{"compound": "MgTiCu₄Zn₂", "space_group": "P4/mmm, no. 123", "method": "r2SCAN", "quadrupole coupling size (Ti) [MHz]": 6.95, "highest NQR line (Ti) [MHz]": 1.49, "field gradient Vzz (Cu) [×10²¹ V/m²]": -0.33, "field gradient's asymmetry (Cu)": 0.66, "quadrupole coupling size (Cu) [MHz]": 1.78, "highest NQR line (Cu) [MHz]": 0.951}
{"compound": "Ba4Pt3Ag", "space_group": "Pmm2", "method": "r2SCAN", "nearest neighbours (Pt–Ag) [Å]": 2.86, "nearest neighbours (Pt–Pt) [Å]": 3.03, "nearest neighbours (Ba–Pt) [Å]": 3.18}
{"compound": "TlCuZrTeS₂", "space_group": "Cmcm, no. 63", "method": "r²SCAN+rVV10", "mean Bader charge (Tl) [e]": 0.63, "mean Bader charge (Cu) [e]": 0.29, "mean Bader charge (Zr) [e]": 2.03, "mean Bader charge (Te) [e]": -0.75, "mean Bader charge (S) [e]": -1.10}
{"compound": "Ca(NH₃)₂Br₂", "space_group": "C2/m, no. 12", "method": "r²SCAN+rVV10", "calculated least direct gap [eV]": 4.93}
{"compound": "SrFe₂O₄", "space_group": "P2₁/c, no. 14", "method": "r²SCAN+U", "mean Bader basin volume (Sr) [Å³]": 17.6, "mean Bader basin volume (Fe) [Å³]": 9.6, "mean Bader basin volume (O) [Å³]": 16.0}
{"compound": "SrLa₈Ir₄", "space_group": "C2/m, no. 12", "method": "r2SCAN", "field gradient Vzz (Sr) [×10²¹ V/m²]": -2.11, "field gradient's asymmetry (Sr)": 0.74, "quadrupole coupling size (Sr) [MHz]": 15.6, "highest NQR line (Sr) [MHz]": 2.48}
{"compound": "HfNi4Ga", "space_group": "F-43m", "method": "r2SCAN", "states at the Fermi level per eV per atom of its element (Hf 5d)": 0.32, "states at the Fermi level per eV per atom of its element (Ni 3d)": 0.59, "states at the Fermi level per eV per atom of its element (Ga 4s)": 0.029, "states at the Fermi level per eV per atom of its element (Ga 4p)": 0.45}
{"compound": "Cu2MgSiSeS3", "space_group": "Cm", "method": "r2SCAN", "field gradient Vzz (Cu) [×10²¹ V/m²]": 1.47, "field gradient's asymmetry (Cu)": 0.49, "quadrupole coupling size (Cu) [MHz]": 7.82, "highest NQR line (Cu) [MHz]": 4.06, "field gradient Vzz (Mg) [×10²¹ V/m²]": 1.31, "field gradient's asymmetry (Mg)": 0.21}
{"compound": "Pd₃RhSe₈", "space_group": "R3̄m, no. 166", "method": "r²SCAN+rVV10", "calculated band gap [eV]": 0.00}
{"compound": "Cu₆Au₂Ga", "space_group": "C2/m, no. 12", "method": "r2SCAN", "absorption of a small sphere in water (400 to 700 nm) [μm²/μm³]": 21, "absorption of a small sphere in water (700 to 1350 nm) [μm²/μm³]": 2.6}
{"compound": "WCoNiRu", "space_group": "Pmmm, no. 47", "method": "r2SCAN", "mean Bader basin volume (W) [Å³]": 13.6, "mean Bader basin volume (Co) [Å³]": 10.8, "mean Bader basin volume (Ni) [Å³]": 11.1, "mean Bader basin volume (Ru) [Å³]": 14.7}
{"compound": "Ca3Pd4", "space_group": "R-3", "method": "r2SCAN", "colour CIELAB (L*)": 73, "colour CIELAB (a*)": 6, "colour CIELAB (b*)": 8, "colour CIELAB (C*)": 10}